Simulation summary

compound  symmetry  system  functional  remark  result
Ca3PClBr2  P4/mmm  -  DFT-PBEsol  -  mean atomic volume 27.1 Å3/atom
VGe$_2$  P6$_2$22  -1% biaxial strain in the (0001) plane  MACE-MPA-0 (machine-learned potential)  -  total energy per atom referenced to zero strain 2.765 meV per atom; mean in-plane stress σ$_∥$ (positive = tensile) -3.112 GPa
Pb2SnZnS4  P4/mmm  -  PET-MAD-S 1.6 (machine-learned potential)  -  mean atomic volume 24.2 Å3/atom
Mo$_3$Se$_3$S$_2$Te  Cm  -  GFN1-xTB (tight binding)  doubtful: it relaxed to a cell whose proportions differ from the given one's by over 8%  bulk modulus 60 GPa